single-layer SnSe with the SnS-type structure, -1% in-plane biaxial strain, relaxed starting from a polar phase | r2SCAN meta-GGA (remark: not checked against measurements) | in-plane lattice constant along armchair 4.562 Å | a_zigzag 4.116 Å | height difference h between the uppermost and lowermost atomic planes 2.95 Å | off-centre shift of the cations in the armchair direction 0.408 Å | 2D in-plane polarisation 340 pC/m | effective charge per metal atom averaged over the polar displacement 4.9 e
an SnS-type monolayer of GeSe, at -4% biaxial strain, relaxed from a polar start | DFT-LDA (remark: not checked against measurements) | in-plane lattice constant along armchair 3.865 Å | a_zigzag 3.756 Å | height difference h between the uppermost and lowermost atomic planes 2.72 Å | off-centre shift of the cations in the armchair direction 0.096 Å | 2D in-plane polarisation 164 pC/m | effective charge per metal atom averaged over the polar displacement 7.8 e
an SnS-type monolayer of SnTe, at +4% strain along the armchair axis with the other axis held, relaxed from a polar start | DFT (PBEsol) (remark: not checked against measurements) | in-plane lattice constant along armchair 4.652 Å | a_zigzag 4.473 Å | height difference h between the uppermost and lowermost atomic planes 3.08 Å | off-centre shift of the cations in the armchair direction 0.198 Å | 2D in-plane polarisation 199 pC/m | effective charge per metal atom averaged over the polar displacement 6.5 e
single-layer SnS with the SnS structure, +4% in-plane biaxial strain, relaxed starting from a polar phase | DFT (PBEsol) (remark: not checked against measurements) | in-plane lattice constant along armchair 4.251 Å | a_zigzag 4.207 Å | height difference h between the uppermost and lowermost atomic planes 2.73 Å | off-centre shift of the cations in the armchair direction 0.340 Å | 2D in-plane polarisation 253 pC/m | effective charge per metal atom averaged over the polar displacement 4.2 e